DFT results

orthorhombic TiSi3O8 (Cmmm, No. 65) / GGA-PBE (remark: doubtful: it includes the strain energy of another functional's geometry) / formation energy -2.58 eV per atom
GaAlN2 (P4/mmm) / PET-OMat-S (machine-learned potential) / lowest optical phonon at the zone centre (negative if imaginary) 220.3 cm⁻¹